According to DFT (r2SCAN), a Si dangling bond (backed by two Si and one O) with added F near the interface of HfO2/nitrided SiO2 on Si(001) (0.4 Å into the Si from interface 1, the upper (001) face of Si against SiO2) (remark: one site in one model; the site was built around H, so may be tight; a lower structure may be missing; not checked against measurements) has a F binding energy for a Fermi level at the top of the Si valence band, measured from interstitial F lying 6.5 Å into the Si (positive means bound) of 2.97 eV, a binding energy relative to interstitial F at a depth of 6.5 Å in the Si (positive if bound) with the Fermi level at Si midgap of 3.35 eV and a binding energy with respect to the fluorine interstitial 6.5 Å deep in the silicon (positive when bound) for a Fermi level at the silicon conduction band edge of 3.46 eV.